## clean Mo(110), surface Mo atom (bonded to 10 Mo, and to C of the adsorbate; level with the adsorbate-free surface's top heavy atom) beside intact adsorbed imidazole, coverage = 0.89/nm2
r2SCAN on r2SCAN+rVV10 geometries results
ground-state Bader charge of Mo: 0.20 e
q_Bader(Mo) with the core hole (hole charge included): -0.25 e